Ba2La4S5O3 (Cm)
functional: r2SCAN+D4
remark: doubtful: it includes the strain energy of another functional's geometry
energy relative to the composition-weighted average of BaLa2O4 and BaLa2S4 in their Fd-3m forms: 24.37 meV per atom